mBEEF predicts that a neutral vacancy on the P sublattice (next to 4 Sc, 4 Ti and 1 Zr) in tetragonal ScZrTi₂P₂ [I4mm] (periodic cell with 30 atoms) has a near-Fermi-level density of states (DOS, window half-width ≈ 0.4 eV) of 0.737 states/eV per atom.
LDA gives Zr substituting for Ta in TaTi3Si2Ge2 [Pmm2] (1 in 4) a near-Fermi-level density of states (DOS, window half-width ≈ 0.4 eV) of 0.606 states/eV per atom.
r²SCAN predicts that a substitutional Co impurity at the Cr site (site 2 of 3) in rhombohedral Cr₂Se₃ (doped with 12.5% cobalt) has a near-Fermi-level density of states (DOS, window half-width ≈ 0.4 eV) of 0.287 states/eV per atom, a degree of spin polarisation around E_F of 65.69 %, a net spin magnetisation per cell of 21.02 μB and a largest atomic spin magnetic moment of 3.215 μB.
HSE06 predicts that tetragonal V₅S₄ [I4/m] has a near-Fermi-level density of states (DOS, window half-width ≈ 0.4 eV) of 0.409 states/eV per atom.
vdW-DF predicts that Sr2Zn4AlSn3 [C222] has a near-Fermi-level density of states (DOS, window half-width ≈ 0.4 eV) of 0.249 states/eV per atom.
r2SCAN+SOC predicts that a substitutional Sb impurity at the Nb site (site 1 of 2) in hexagonal CoNb₃S₆ [P6₃22] (1 out of 12) (remark: doubtful: a missing or small moment may come from starting with too little spin, or none) has a near-Fermi-level density of states (DOS, window half-width ≈ 0.4 eV) of 0.454 states/eV per atom.
HISS gives a substitutional Al impurity at the Fe site in triclinic Fe₂Pd₅ [P-1] (1 out of 8) a near-Fermi-level density of states (DOS, window half-width ≈ 0.4 eV) of 0.230 states/eV per atom, a degree of spin polarisation around E_F of -18.59 %, a net spin magnetisation per cell of 27.86 μB and a largest atomic spin magnetic moment of 3.646 μB.
r2SCAN+rVV10 gives a neutral Te interstitial in Pd2Te3 [P-3m1] (30-atom cell) a near-Fermi-level density of states (DOS, window half-width ≈ 0.4 eV) of 0.505 states/eV per atom.
r2SCAN+rVV10 gives rhombohedral Zr₂Ti₂CrN₅ [R3m] a near-Fermi-level density of states (DOS, window half-width ≈ 0.4 eV) of 0.329 states/eV per atom, a degree of spin polarisation around E_F of -7.48 % and a largest atomic spin magnetic moment of 2.400 μB.
GGA-PBEsol predicts that triclinic Fe₈NiGa₃ [P-1] (pair arrangement: intermediate) has a near-Fermi-level density of states (DOS, window half-width ≈ 0.4 eV) of 0.809 states/eV per atom, a degree of spin polarisation around E_F of -19.95 %, a net spin magnetisation per cell of 35.47 μB and a largest atomic spin magnetic moment of 2.288 μB.
SCAN predicts that rhombohedral Al₃B₄N₆As [R3m] has a near-Fermi-level density of states (DOS, window half-width ≈ 0.4 eV) of 0.053 states/eV per atom.
HSE06 gives a neutral Ga-on-Pt antisite in BaPtGa3 [I4mm] (25-atom cell) a near-Fermi-level density of states (DOS, window half-width ≈ 0.4 eV) of 0.391 states/eV per atom.